Computed values

| Crystal | Symmetry | Case | Functional | Remark | Result | measured |
|---|---|---|---|---|---|---|
| ordered Mg₀.₅Zn₀.₅Se | R3m, no. 160 | - | SOGGA11-X | - | theoretical electronic band gap 4.57 eV | - |
| La₂Ag₄Zn₃In | Amm2, no. 38 | - | PET-OMAD-S (machine-learned potential) | doubtful: it relaxed to a cell whose proportions differ from the given one's by over 8% | average volume per atom 21.2 Å3/atom | - |
| InAlAsSb | P-4m2 | - | LDA | doubtful: it includes the strain energy of another functional's geometry | formation energy -0.19 eV atom⁻¹ | - |
| Ba3La4O9 | R3 | - | MACE-MPA-0 (machine-learned potential) | - | C44 21.26 GPa; frequency of the highest optical mode at Γ in the computed cell 565.6 cm-1; VRH Poisson's ratio 0.342; longitudinal wave velocity of the polycrystalline aggregate 4.662 km/s; transverse elastic wave velocity in the polycrystal 2.284 km/s; θ_D from the mean sound velocity 280.8 K | - |
| In₅Ga₂N₇ | R3m, no. 160 | - | PET-OMAD-S (machine-learned potential) | - | formation energy -0.12 eV atom⁻¹ | - |
| MgGeBi2 | I-42d | - | MACE-MPA-0 (machine-learned potential) | without LO-TO splitting | maximum zone-center phonon frequency (no LO-TO splitting) 221 cm-1 | - |
| Mg2TaCu | I4/mmm | - | PET-OMat-S (machine-learned potential) | - | compression modulus 81 GPa | - |
| Hf₃TaN₃ | R3m, no. 160 | - | HSE | - | average volume per atom 12.9 Å3/atom | - |
| SnPb₂CGe₂ | I4̄m2, no. 119 | shear strain of +1.8% between the [001] and [110] directions | r²SCAN | without LO-TO splitting | maximum zone-center phonon frequency (no LO-TO splitting) 414 cm-1 | - |
| PbMgCd₂Zn₂Se₆ | Cm, no. 8 | - | HISS | - | theoretical electronic band gap 2.50 eV | - |
| MgZnGa | P6₃/mmc, no. 194 | - | HSEsol | without LO-TO splitting | maximum zone-center phonon frequency (no LO-TO splitting) 262 cm-1 | - |
| CaCo₂O₆ | P3̄1m, no. 162 | under uniaxial strain of +1.5% in the [112̄0] direction | r²SCAN | doubtful: the cells may differ in a second way, such as a distortion that only some of them made, so their differences needn't come from the stated change | DOS near E_F (about ±0.2 eV) 0.483 states/eV per atom; ΔE vs. the undeformed cell 0.379 meV per atom | - |
| Hg₅SSeTe₃ | Cm, no. 8 | - | SevenNet-0 (machine-learned potential) | - | formation energy -0.17 eV atom⁻¹ | - |
| BaSr2CaO4 | Cmmm | -1.6% biaxial strain in the (001) plane | r²SCAN | - | average volume per atom 16.9 Å3/atom | - |
| Ba₂RuZnO₆ | Fm3̄m, no. 225 | - | GGA-PBEsol | not the ground state | min. optical phonon freq. at Γ (imag. as negative) 116.1 cm-1 | - |
| Nb3AlCN | P-3m1 | - | r²SCAN | - | average volume per atom 13.3 Å3/atom | - |
| LaPtGe3 | I4mm | - | PET-OMAD-S (machine-learned potential) | - | min. optical phonon freq. at Γ (imag. as negative) 47.85 cm-1 | - |
| CrCoSe2 | P-31m | - | GGA-PBEsol | doubtful | min. optical phonon freq. at Γ (imag. as negative) 53.18 cm-1 | - |
| LaLuV2O8 | I-4m2 | - | optB88-vdW | doubtful | harmonic average of the effective mass of holes over crystal directions 4.275 m_e | - |
| Ru₂RhAg | Pmmm, no. 47 | - | optB88-vdW | - | average volume per atom 15.0 Å3/atom | - |
| KLiZnTe2 | I-4m2 | - | r²SCAN | doubtful | harmonic average of the effective mass of holes over crystal directions 0.700 m_e | - |
| Au₃Cu | P4/mmm, no. 123 | - | r²SCAN | - | formation energy -0.04 eV atom⁻¹ | Au3Cu (phase not stated): formation enthalpy -16.1 kJ/mol (298 K) |
| KPt2P2 | I4/mmm | - | r²SCAN | - | DOS near E_F (about ±0.2 eV) 0.401 states/eV per atom; polarization-averaged intraband plasma energy 5.378 eV; ħω_p,ab 6.543 eV; intraband plasma frequency ω_p (E ∥ c) 1.078 eV; directionally averaged resistivity–mean free path product 13.37 10⁻¹⁶ Ω m²; ρλ perpendicular to the c-axis 9.033 10⁻¹⁶ Ω m² | - |
| RbAlAsH | P3m1, no. 156 | - | r²SCAN | doubtful | harmonic average of the effective mass of holes over crystal directions 0.512 m_e | - |